B2GP-PLYP-D3(BJ)//ωB97X-D3(BJ) gives gaseous MoCl4(PMe3)2 (name: tetrachlorobis(trimethylphosphine)molybdenum) (remark: the singlet is spin-contaminated, so the true gap is probably about twice this) an E(singlet) − E(triplet) of 0.41 eV. r2SCAN ΔSCF on r2SCAN+rVV10 geometries predicts that an O atom (in C2H7O2Si; bonded to O and Si) of the adsorbed product of the step O-SiMe2(NMe2)* + H2O2 → O-SiMe2(OOH)* + HNMe2 (earlier: SiMe2(NMe2)2 binds at O-H and loses NMe2 as HNMe2) on SiO₂(101) (α-cristobalite, single SiOH: 4.9 nm⁻²) (coverage 0.61 × 10¹⁴ cm⁻²) (remark: not checked against measurements; the product may have lower forms; less sure, as electrons probably drifted into a level that the hole pulls down) has an O 1s CLS vs. gaseous H₂O₂ (O site bonded to H and O) of -2.06 eV and a final-state (screening) part of the O 1s shift (relative to O bonded to H and O in gaseous H2O2) of -1.87 eV.